DFT results

With PBEsol on r²SCAN+rVV10 geometries, we obtain for anatase TiO2 ((101) film at +0.5% biaxial strain, space group C2/m, the ideal anatase cell's axes) (remark: this method missed its lab check) an ε∞ along a of 6.92, an electronic dielectric constant ε∞ along b of 6.83 and a cc component of the high-frequency dielectric tensor ε∞ of 6.30.

Calculations on Ba-doped SrTiO3 perovskite (1 Ba replacing Sr per 4 f.u.) ((111) film at 0% biaxial strain, space group Pm, pseudocubic axes a ≤ b ≤ c) with DFT-LDA (remark: the same calculation in PBEsol on the r2SCAN+rVV10 structure missed its lab check; for one orientation of the dopants; its symmetry isn't settled) yield an ε∞ along a of 6.36, an electronic dielectric constant ε∞ along b of 6.31 and a cc component of the high-frequency dielectric tensor ε∞ of 6.31.

Calculations on the Ruddlesden-Popper phase Ba2HfO4 (pseudomorphic (001) layer, in-plane strain εxx = εyy = +2%, P42/ncm, indexed on the ideal RP cell with b ≥ a) with GGA-PBEsol (remark: the same calculation in PBEsol on the r2SCAN+rVV10 structure missed its lab check; functionals give different space groups) yield an ε∞ along a of 4.36, an electronic dielectric constant ε∞ along b of 4.36 and a cc component of the high-frequency dielectric tensor ε∞ of 4.53.

Calculations on GdScO3 (perovskite) (pseudomorphic (001) layer, equibiaxial strain +1%, crystal symmetry P21/m, pseudocubic axis convention a ≤ b) with GGA-PBEsol (remark: the same calculation in PBEsol on the r2SCAN+rVV10 structure missed its lab check) yield an ε∞ along a of 4.92, an electronic dielectric constant ε∞ along b of 4.66 and a cc component of the high-frequency dielectric tensor ε∞ of 4.93.

Calculations on rutile TiO2 with 1 Be for Ti and 2 interstitial H in 8 formula units (lowest arrangement found, stress-free, space group P1, the ideal rutile cell's axes a ≤ b) with DFT-LDA (remark: the same calculation in PBEsol on the r2SCAN+rVV10 structure missed its lab check; the rutile cell is partly reconstructed) yield an ε∞ along a of 6.28, an electronic dielectric constant ε∞ along b of 6.28 and a cc component of the high-frequency dielectric tensor ε∞ of 6.87.

With DFT-LDA, we obtain for a periodic stack of TiO2 and GeO2 (100) layers sharing one rutile lattice (1 and 1 cation planes in turn, stress-free, space group Cmmm, the ideal rutile cell's axes) (remark: the same calculation in PBEsol on the r2SCAN+rVV10 structure missed its lab check) an ε∞ along a of 5.48, an electronic dielectric constant ε∞ along b of 5.48 and a cc component of the high-frequency dielectric tensor ε∞ of 6.74.

With DFT-LDA, we obtain for Hf-doped SrTiO3 perovskite (2 Hf replacing Ti per 8 f.u.) (one quasi-random cell, stress-free, space group Cmc21, pseudocubic axes a ≤ b ≤ c) (remark: the same calculation in PBEsol on the r2SCAN+rVV10 structure missed its lab check; functionals give different space groups) an ε∞ along a of 5.73, an electronic dielectric constant ε∞ along b of 5.73 and a cc component of the high-frequency dielectric tensor ε∞ of 5.49.

Calculations on a (100) superlattice of rutile TiO2 and SnO2 (2 and 2 cation planes in turn, stress-free, space group Pc, the ideal rutile cell's axes) with PBEsol on r²SCAN+rVV10 geometries (remark: this method missed its lab check) yield an ε∞ along a of 5.35, an electronic dielectric constant ε∞ along b of 5.57 and a cc component of the high-frequency dielectric tensor ε∞ of 6.17.

With GGA-PBEsol, we obtain for La/N co-doped CaTiO3 perovskite (1 La replacing Ca and 1 N replacing O per 8 f.u.) (most favorable arrangement found, cell and ions relaxed, space group P1, referred to pseudo-cubic axes a ≤ b ≤ c) (remark: the same calculation in PBEsol on the r2SCAN+rVV10 structure missed its lab check) an ε∞ along a of 6.32, an electronic dielectric constant ε∞ along b of 6.31 and a cc component of the high-frequency dielectric tensor ε∞ of 6.66.

With PBEsol on r²SCAN+rVV10 geometries, we obtain for La/Ga co-doped CaTiO3 perovskite (4 La replacing Ca and 4 Ga replacing Ti per 8 f.u.) (SG P1, 1 SQS cell, unstressed, pc axes a ≤ b ≤ c) (remark: this method missed its lab check) an ε∞ along a of 5.44, an electronic dielectric constant ε∞ along b of 5.42 and a cc component of the high-frequency dielectric tensor ε∞ of 5.41.

Calculations on an anatase TiO2 supercell of 12 formula units with 2 Ti replaced by Gd and 1 O vacancy (most stable of the configurations tested, unstressed, P1 space group, axes in the ideal anatase setting with a ≤ b) with DFT-LDA (remark: the same calculation in PBEsol on the r2SCAN+rVV10 structure missed its lab check; the anatase cell is partly reconstructed) yield an ε∞ along a of 6.01, an electronic dielectric constant ε∞ along b of 5.81 and a cc component of the high-frequency dielectric tensor ε∞ of 6.08.

With DFT-LDA, we obtain for a perovskite (SrTiO3)_8 cell with Bi occupying 1 and Li occupying 1 of the Sr positions (lowest arrangement found, stress-free, space group Pmm2, pseudocubic axes a ≤ b ≤ c) (remark: the same calculation in PBEsol on the r2SCAN+rVV10 structure missed its lab check; its symmetry isn't settled) an ε∞ along a of 6.19, an electronic dielectric constant ε∞ along b of 6.17 and a cc component of the high-frequency dielectric tensor ε∞ of 5.79.

Calculations on perovskite KTaO3 ((001) film at -1% biaxial strain, space group P4mm, pseudocubic axes a ≤ b) with GGA-PBEsol (remark: the same calculation in PBEsol on the r2SCAN+rVV10 structure missed its lab check) yield an ε∞ along a of 5.40, an electronic dielectric constant ε∞ along b of 5.40 and a cc component of the high-frequency dielectric tensor ε∞ of 5.25.

Calculations on (Al + Sb)-doped rutile TiO2 (8-f.u. cell, Ti sites substituted with 4 Al and 4 Sb) (lowest-energy config. found, stress = 0, SG P-421m, ideal rutile axes a ≤ b) with PBEsol on r²SCAN+rVV10 geometries (remark: this method missed its lab check) yield an ε∞ along a of 4.01, an electronic dielectric constant ε∞ along b of 4.01 and a cc component of the high-frequency dielectric tensor ε∞ of 4.26.

With DFT-LDA, we obtain for a rutile cell of 16 TiO2 formula units with 2 Ti replaced with B and 1 O atom removed (most stable configuration found, cell and ions fully relaxed, P1 symmetry, ideal rutile axes (a ≤ b)) (remark: the same calculation in PBEsol on the r2SCAN+rVV10 structure missed its lab check) an ε∞ along a of 6.45, an electronic dielectric constant ε∞ along b of 6.55 and a cc component of the high-frequency dielectric tensor ε∞ of 7.20.

Calculations on CdTiO3 (perovskite) (stress-free, space group Pna21, pseudocubic axes a ≤ b ≤ c) with r²SCAN+rVV10 (remark: not checked against measurements; from finite fields, so perhaps 2-3% low) yield an ε∞ along a of 6.27, an electronic dielectric constant ε∞ along b of 6.27 and a cc component of the high-frequency dielectric tensor ε∞ of 6.08.

Calculations on anatase TiO2 with 1 Si for Ti in 8 formula units ((001) film at 0% biaxial strain, space group P-42m, the ideal anatase cell's axes a ≤ b) with DFT-LDA (remark: the same calculation in PBEsol on the r2SCAN+rVV10 structure missed its lab check) yield an ε∞ along a of 6.42, an electronic dielectric constant ε∞ along b of 6.42 and a cc component of the high-frequency dielectric tensor ε∞ of 6.03.

With r²SCAN+rVV10, we obtain for rutile TiO2 with 1 N for O and 1 interstitial H in 8 formula units (lowest arrangement found, stress-free, space group Cm, the ideal rutile cell's axes a ≤ b) (remark: not checked against measurements; from finite fields, so perhaps 2-3% low) an ε∞ along a of 6.35, an electronic dielectric constant ε∞ along b of 6.47 and a cc component of the high-frequency dielectric tensor ε∞ of 7.59.

Calculations on (Al + Ta)-doped rutile TiO2 (8-f.u. cell, Ti sites substituted with 1 Al and 1 Ta) ((110) film with in-plane lattice fixed to RuO2, most favorable arrangement found, space group Cm, No. 8, a ≤ b in the ideal rutile frame) with PBEsol on r²SCAN+rVV10 geometries (remark: this method missed its lab check; for one orientation of the dopants) yield an ε∞ along a of 6.57, an electronic dielectric constant ε∞ along b of 6.57 and a cc component of the high-frequency dielectric tensor ε∞ of 7.35.

Calculations on SrZrO3 (perovskite) (pseudomorphic (001) layer, equibiaxial strain -2%, crystal symmetry P21/m, pseudocubic axis convention a ≤ b) with GGA-PBEsol (remark: the same calculation in PBEsol on the r2SCAN+rVV10 structure missed its lab check) yield an ε∞ along a of 4.67, an electronic dielectric constant ε∞ along b of 4.65 and a cc component of the high-frequency dielectric tensor ε∞ of 4.70.

With DFT-LDA, we obtain for rutile-type TiO2 with 1 In on the Ti sublattice and 1 F on the O sublattice per 8-formula-unit cell (lowest in energy of the arrangements tried, relaxed to σij = 0, Cm space group, indexed on the ideal rutile cell with a ≤ b) (remark: the same calculation in PBEsol on the r2SCAN+rVV10 structure missed its lab check) an ε∞ along a of 6.51, an electronic dielectric constant ε∞ along b of 6.51 and a cc component of the high-frequency dielectric tensor ε∞ of 7.33.

Calculations on a (101) superlattice of rutile TiO2 and ZrO2 (1 and 1 cation planes in turn, stress-free, space group Pc, the ideal rutile cell's axes) with PBEsol on r²SCAN+rVV10 geometries (remark: this method missed its lab check) yield an ε∞ along a of 5.72, an electronic dielectric constant ε∞ along b of 5.89 and a cc component of the high-frequency dielectric tensor ε∞ of 6.64.

Calculations on a superlattice of alternating (111) layers of perovskite SrTiO3 and CaTiO3 (1 and 1 cation planes in turn, stress-free, space group Pmn21, pseudocubic axes a ≤ b ≤ c) with GGA-PBEsol (remark: the same calculation in PBEsol on the r2SCAN+rVV10 structure missed its lab check) yield an ε∞ along a of 6.28, an electronic dielectric constant ε∞ along b of 6.19 and a cc component of the high-frequency dielectric tensor ε∞ of 6.19.

With DFT-LDA, we obtain for Ruddlesden-Popper Sr3Ti2O7 with 2 Al for Ti and 1 O vacancy in 2 formula units (lowest arrangement found, stress-free, space group Cmmm, the ideal Ruddlesden-Popper cell's axes a ≤ b) (remark: the same calculation in PBEsol on the r2SCAN+rVV10 structure missed its lab check) an ε∞ along a of 4.42, an electronic dielectric constant ε∞ along b of 4.42 and a cc component of the high-frequency dielectric tensor ε∞ of 4.54.

Calculations on anatase TiO2 co-doped with 1 Y and 1 Ta on Ti sites per 16 formula units (most stable of the configurations tested, unstressed, P1 space group, axes in the ideal anatase setting with a ≤ b) with DFT-LDA (remark: the same calculation in PBEsol on the r2SCAN+rVV10 structure missed its lab check) yield an ε∞ along a of 6.51, an electronic dielectric constant ε∞ along b of 6.46 and a cc component of the high-frequency dielectric tensor ε∞ of 5.89.

With PBEsol on r²SCAN+rVV10 geometries, we obtain for a periodic stack of TiO2 and HfO2 (110) layers sharing one rutile lattice (period of 3 + 1 cation planes, relaxed to zero stress, space group Pm, axes a ≤ b referred to the ideal rutile cell) (remark: this method missed its lab check; the rutile cell can't hold a distortion that may lower it) an ε∞ along a of 6.07, an electronic dielectric constant ε∞ along b of 6.07 and a cc component of the high-frequency dielectric tensor ε∞ of 7.38.

Calculations on anatase TiO2 co-doped with 1 Ga and 1 Ta on Ti sites per 8 formula units (space group P-42m, lowest-energy configuration sampled, fully relaxed at zero pressure, a ≤ b in the parent anatase frame) with DFT-LDA (remark: the same calculation in PBEsol on the r2SCAN+rVV10 structure missed its lab check) yield an ε∞ along a of 6.28, an electronic dielectric constant ε∞ along b of 6.28 and a cc component of the high-frequency dielectric tensor ε∞ of 5.76.

Calculations on rutile TiO2 with 1 Hf for Ti in 8 formula units ((001) film at +2% biaxial strain, space group P1, the ideal rutile cell's axes a ≤ b) with GGA-PBEsol (remark: the same calculation in PBEsol on the r2SCAN+rVV10 structure missed its lab check) yield an ε∞ along a of 6.32, an electronic dielectric constant ε∞ along b of 6.33 and a cc component of the high-frequency dielectric tensor ε∞ of 7.90.

With PBEsol on r²SCAN+rVV10 geometries, we obtain for a perovskite (CaTiO3)_8 cell with Sc occupying 1 and Ta occupying 1 of the Ti positions (most favorable arrangement found, cell and ions relaxed, space group P1, referred to pseudo-cubic axes a ≤ b ≤ c) (remark: this method missed its lab check) an ε∞ along a of 5.74, an electronic dielectric constant ε∞ along b of 5.75 and a cc component of the high-frequency dielectric tensor ε∞ of 5.71.

With PBEsol on r²SCAN+rVV10 geometries, we obtain for anatase TiO2 co-doped with 1 Mg on Ti and 2 F on O sites per 16 formula units (most stable of the configurations tested, unstressed, C2 space group, axes in the ideal anatase setting with a ≤ b) (remark: this method missed its lab check) an ε∞ along a of 6.37, an electronic dielectric constant ε∞ along b of 6.37 and a cc component of the high-frequency dielectric tensor ε∞ of 5.75.

Calculations on an anatase TiO2 supercell of 12 formula units with 2 Ti replaced by Er and 1 O vacancy (most stable of the configurations tested, unstressed, P1 space group, axes in the ideal anatase setting with a ≤ b) with GGA-PBEsol (remark: the same calculation in PBEsol on the r2SCAN+rVV10 structure missed its lab check) yield an ε∞ along a of 5.80, an electronic dielectric constant ε∞ along b of 5.25 and a cc component of the high-frequency dielectric tensor ε∞ of 5.33.

With GGA-PBEsol, we obtain for perovskite SrTiO3 with 2 Al substituting for Ti and 1 O vacancy per 8 formula units (lowest arrangement found, stress-free, space group Amm2, pseudocubic axes a ≤ b ≤ c) (remark: the same calculation in PBEsol on the r2SCAN+rVV10 structure missed its lab check) an ε∞ along a of 5.55, an electronic dielectric constant ε∞ along b of 5.55 and a cc component of the high-frequency dielectric tensor ε∞ of 5.63.